First-principles data

Compound & Symmetry & Case & Functional & Volume [Å³ per atom] \\
\hline
cubic Pd$_{4}$Mg$_{3}$In$_{5}$ & P$\bar{4}$3m, #215 & - & r²SCAN & 21.3 \\
Sc3AlN4 & Pm-3m & at 6 GPa & MACE-MPA-0 (machine-learned potential) & 10.6 \\
tetragonal LuScZnIn & I4/mmm, #139 & (110) biaxial strain, ε = +1.5% & HISS+SOC & 22.0 \\
rhombohedral KLaSTe & R3m, #160 & - & vdW-DF3-opt2 & 32.8 \\
monoclinic InGa$_{3}$AlAs$_{2}$Sb$_{3}$ & Cm, #8 & - & PET-MAD-S 1.6 (machine-learned potential) & 27.4 \\
tetragonal Y$_{2}$PdAg & P4/mmm, #123 & - & HSE & 22.9 \\
rhombohedral discandium carbide (Sc$_{2}$C) & R$\bar{3}$m, #166 & - & r²SCAN & 17.7 \\
trigonal TiMoSi$_{3}$C$_{5}$ & P3m1, #156 & - & LDA & 11.1 \\
monoclinic Ca$_{2}$HfZrSbP$_{3}$ & Pm, #6 & under 1 GPa pressure & PET-MAD-S 1.6 (machine-learned potential) & 22.4 \\
B7N5P2 & I-4m2 & at 5 GPa & r²SCAN & 7.3 \\
Ca2MgAl3 & R-3m & - & GGA-PBEsol & 22.3 \\
trigonal Rb$_{2}$LiIrBr$_{6}$ & P$\bar{3}$m1, #164 & (11$\bar{2}$0) biaxial strain, ε = +1.2% & HSE & 32.3 \\
orthorhombic magnesium orthovanadate (Mg$_{3}$V$_{2}$O$_{8}$) & Cmce, #64 & +1.2% uniaxial strain parallel to [001] & GGA-PBEsol & 11.1 \\
tetragonal V$_{5}$Al & P4/mmm, #123 & - & PET-OMat-S (machine-learned potential) & 13.9 \\
Zn2SnSiO6 & R3 & - & GGA-PBEsol & 9.8 \\
Ca6PdSb2Au3 & Immm & - & GGA-PBEsol & 24.2 \\
tetragonal CaPdN & P4$_{2}$/mmc, #131 & - & GGA-PBEsol & 16.2 \\
hexagonal ZrAuGa & P6$_{3}$/mmc, #194 & - & LDA & 17.3 \\
hexagonal Pt$_{5}$In & P$\bar{6}$2m, #189 & (0001) biaxial strain, ε = +1.6% & mBEEF & 15.6 \\
orthorhombic WNb$_{2}$Mo$_{3}$ & Amm2, #38 & - & r²SCAN & 16.4 \\
cubic Ca$_{6}$PtO$_{8}$ & Fm$\bar{3}$m, #225 & - & GGA-PBEsol & 13.8 \\
trigonal KAgSnCl$_{6}$ & P312, #149 & - & PET-OMat-S (machine-learned potential) & 31.5 \\
tetragonal Al$_{4}$PBiSb$_{2}$ & P$\bar{4}$m2, #115 & - & r2SCAN0 & 27.1 \\
rhombohedral BeZnTe$_{2}$ & R3m, #160 & (0001) biaxial strain, ε = +4.5% & GGA-PBEsol & 26.7 \\